Simulation summary

Q: What does MACE-MPA-0 (machine-learned potential) give for NiCoB2 (#31)?
A: The bulk elastic modulus is 264 GPa.

Q: What does PET-OMAD-S (machine-learned potential) give for CdMgSeTe (P4/mmm)?
A: The bulk elastic modulus is 61 GPa.

Task: estimate the PBEsol result for Ga4PAs2Sb (#6).
Answer: bulk elastic modulus 67 GPa

Q: What does PET-MAD-S 1.6 (machine-learned potential) give for rock-salt SnAs (Fm-3m)?
A: The bulk elastic modulus is 69 GPa.